DFT results

Compound, Symmetry, Theory, mh (∥ ab) [m_e], Hole effective mass along the c axis [m_e]
barium ytterbium zinc oxide (Ba5Yb8Zn4O21), I4/m, r2SCAN, 16, 1.1